DFT results

MgZn2S2Se in P3m1, trigonal (ε_biax = +3% in the (0001) plane, all other strains zero) was studied in DFT (PBE), where its mean distance to the closest neighbouring atom equals 2.452 Å, its shortest center-to-vertex distance in the Mg coordination polyhedron equals 2.495 Å and its first-shell Mg bond distance (max.) equals 2.499 Å. CdZnTeSe in R3m, rhombohedral (under +1.2% shear between [1-100] and [0001]) was studied in DFT (PBEsol), where its mean distance to the closest neighbouring atom equals 2.536 Å, its shortest center-to-vertex distance in the Te coordination polyhedron equals 2.629 Å and its first-shell Te bond distance (max.) equals 2.803 Å. HfSSe in R3m, rhombohedral (in the MoSSe lattice) was studied in PBE+D3(BJ), where its mean distance to the closest neighbouring atom equals 2.520 Å and its average Hf-site bond length (6 nearest neighbors) equals 2.551 Å. Sc3AlB2N6 in Cm, monoclinic (in the Ga3AlB2N6 lattice) was studied in rev-vdW-DF2, where its mean distance to the closest neighbouring atom equals 1.691 Å and its first-shell ⟨d⟩ at the Sc site equals 2.049 Å.